Simulation summary

We ran r²SCAN on HSE06 geometries on Ge on Si's site next to interstitial Co in diamond cubic Si [Fd-3m] (charge +1, spin 1, about C2v symmetry, nucleus: Co with 9 Si at 2.42 to 2.75 Å and 1 Ge at 2.77 Å, part of the defect and with the most spin) and found that its net spin on the atom (in its Voronoi cell) is 1.646 electrons.